Simulation summary

DFT-r2SCAN predicts that Y6Se3S2 (space group #166) has a shear modulus of 40 GPa and a Young's modulus of 102 GPa.
DFT-r2SCAN gives Ta5Mo3 (space group #229) a shear modulus of 49 GPa and a Young's modulus of 136 GPa.
DFT-PBEsol predicts that Pd3Pb (space group #221) has a shear modulus of 54 GPa and a Young's modulus of 147 GPa.
r2SCAN+rVV10 gives CaZnSi (space group P63/mmc) a shear modulus of 50 GPa and a Young's modulus of 119 GPa.
r2SCAN+D4 predicts that GeNb3Te6 (space group #62) has a shear modulus of 23 GPa and a Young's modulus of 57 GPa.
DFT-r2SCAN predicts that LaUO4 (space group #166) has a shear modulus of 64 GPa and a Young's modulus of 172 GPa.
DFT-r2SCAN gives VPd2 (space group Immm) a shear modulus of 78 GPa and a Young's modulus of 203 GPa.
DFT-r2SCAN predicts that Zr6As2O (space group #12) has a shear modulus of 67 GPa and a Young's modulus of 174 GPa.
DFT-r2SCAN predicts that BaMnCuAs2 (space group I-4m2) has a shear modulus of 30 GPa and a Young's modulus of 77 GPa.
DFT-r2SCAN predicts that CaB4S7 (space group Pmn21) has a shear modulus of 48 GPa and a Young's modulus of 114 GPa.
DFT-r2SCAN predicts that Li2PrGe2 (space group #139) has a shear modulus of 43 GPa and a Young's modulus of 100 GPa.
DFT-r2SCAN predicts that BaLaZnRuO6 (space group #1) has a shear modulus of 59 GPa and a Young's modulus of 156 GPa.
r2SCAN+rVV10 gives NaBiO2 (space group #15) a shear modulus of 26 GPa and a Young's modulus of 67 GPa.
r2SCAN+rVV10 gives Hf2MoO6 (space group #14) a shear modulus of 113 GPa and a Young's modulus of 295 GPa.
r2SCAN+rVV10 predicts that AgIn2SbTe2 (space group #119) has a shear modulus of 16 GPa and a Young's modulus of 43 GPa.
DFT-PBEsol predicts that CoSi4 (space group #139) has a shear modulus of 86 GPa and a Young's modulus of 218 GPa.